DFT results

Q: What does r²SCAN give for Rh4P3Te5 (Pm)?
A: The average volume per atom is 20.4 Å^3/atom.

Task: estimate the HSE (33% exact exchange) defect energies in mass action result for a crystal of GaP with zinc doping of 10^17 per cm³, thermally annealed at 475 °C following 500 °C growth at anion share 0.5 under hydrogen at 10^−1 bar (remark: an upper limit).
Answer: common logarithm of the compensating charge per cubic centimetre 12